Simulation summary

r²SCAN gives a neutral yttrium-site vacancy (site 4 of 4) in rhombohedral ordered YSc₀.₇₅In₀.₂₅N₂ (space group R3m) (48-atom simulation cell) (remark: doubtful: the moment doesn't fit the electron count, so bands are partly filled on this k-mesh) a theoretical widest gap near the Fermi level of 1.016 eV and a theoretical gap between filled and empty levels of 0.000 eV. HSE predicts that P substituting for V in Y2VO5 (space group C2/c) (1 in 4) has a theoretical gap between filled and empty levels of 0.672 eV, a net spin moment of the cell of 4 μB and a largest spin moment on one atom of 1.749 μB. DFT-LDA predicts that the (11-20) surface of CaHgI2 (space group R-3m) (11.0 Å film) has a theoretical band gap of 3.25 eV. DFT-LDA predicts that Pb substituting for In (site 2 of 7) in In7GaSe6S2 (space group P3m1) (1 in 21) (remark: doubtful: it includes the strain energy of another functional's geometry) has a substitution energy of 1.32 eV. r²SCAN gives a neutral Co vacancy in IrCoCuSi (space group F-43m) (32-atom cell) a density of states within about 0.4 eV of the Fermi level of 0.520 states/eV per atom, a spin polarisation near the Fermi level of -27.80 %, a net spin moment of the cell of 5.517 μB and a largest spin moment on one atom of 1.422 μB. GGA-PBEsol predicts that full-Heusler HfNi₂Sn (1 1 0) (space group Fm3̄m) (6.6-Å-thick slab) has a surface energy of 1.72 J/m2. GGA-PBEsol predicts that tetragonal Cs₂AuBr₇ (1 0 0) (space group I4/mmm) (11.9-Å-thick slab) has an electron affinity of 5.20 eV. HSE predicts that a magnesium substitutional on gold in orthorhombic BaLaAuTe₃ (space group Cmcm) (sublattice concentration 1/6) has a theoretical widest gap near the Fermi level of 1.437 eV and a theoretical gap between filled and empty levels of 0.000 eV.